According to ωB97M-V/SMD//B3LYP-D4, H3PO4-mediated aqueous Si–N bond hydrolysis in the Si(OSiH3)2(NH2)-NHSiH3 cluster model of SiO_xN_y (explicit solvation by 3 further H2O, 1 mol dm⁻³ etchant, by an associative mechanism) (remark: this method missed its lab check) has a Gibbs energy of the product complex relative to the separated reactants (25 °C) of -27.3 kJ/mol.
At the ωB97M-V/SMD//B3LYP-D4 level, the aqueous-phase hydrolysis of the Si-N linkage by H3O⁺ in the Si(NH2)3-N(CH3)2 cluster representing SiCN (explicit solvation by 3 further H2O, 1 mol dm⁻³ etchant, by an associative mechanism) (remark: this method missed its lab check) shows a Gibbs energy of the product complex relative to the separated reactants (25 °C) of -145.2 kJ/mol.
According to LC-ωPBE-D3(BJ)/SMD//B3LYP-D4, the attack of HF2⁻, accompanied by NH4⁺, that cleaves the Ti–O bond of Ti(OH)3-OTi(OH)3 (a molecular model of TiO2) in water (route starting with metal binding of the new group, in 1 M pre-associated etchant with 3 extra explicit solvent waters) (remark: this method missed its lab check; includes the metal's uptake of water; the metal may hold too few waters; forms with a further bridge, which can be much lower, were left out) has a Gibbs energy of the product complex relative to the separated reactants (25 °C) of -17.2 kJ/mol.
At the r²SCAN-D4/SMD//B3LYP-D4 level, HF2⁻ attack on a Ti(OH)2F-OTi(OH)3 cluster representing TiO2 with Ti–O bond rupture in aqueous medium (3 additional explicit water molecules, 1 M etchant, pathway in which the metal first binds the incoming group) (remark: this method missed its lab check; includes the metal's uptake of water; the metal may hold too few waters; forms with a further bridge, which can be much lower, were left out) shows a Gibbs energy of the product complex relative to the separated reactants (25 °C) of -52.7 kJ/mol.
At the ωB97M-V/C-PCM//B3LYP-D4 level, the aqueous cleavage of the Si-O bond of Si(CH2SiH3)(OH)2-OSiH3 (a cluster model of a low-k film or a silane's monolayer) by H3PO4 (explicit solvation by 3 further H2O, 1 mol dm⁻³ etchant, by an associative mechanism) (remark: this method missed its lab check) shows a Gibbs energy of the product complex relative to the separated reactants (25 °C) of 19.2 kJ/mol.
At the PBE0-D3(BJ)/SMD//B3LYP-D4 level, the aqueous cleavage of the Si-O bond of Si(OH)2F-OSiH3 (a cluster model of SiO2) by two HF (3 further explicit waters, etchant at 1 mol/L, its parts already together, associative path) (remark: this method missed its lab check) shows a Gibbs energy of the product complex relative to the separated reactants (25 °C) of 7.3 kJ/mol.
At the PBE0-D3(BJ)/SMD//B3LYP-D4 level, the aqueous cleavage of the Si-Si bond of Si(SiH3)2(OH)-SiH3 (a cluster model of silicon) by water (4 further explicit waters, in pure water, associative path) (remark: this method missed its lab check) shows a Gibbs energy of the product complex relative to the separated reactants (25 °C) of -51.3 kJ/mol.
At the r²SCAN-D4/SMD//B3LYP-D4 level, hydrolysis of the Si–O bond in the SiO2 cluster model Si(OH)2F-OSi(OH)3 by H2O in aqueous solution (extra explicit H2O: 3, medium: pure water, mechanism: associative) (remark: this method missed its lab check) shows a Gibbs energy of the product complex relative to the separated reactants (25 °C) of 7.5 kJ/mol.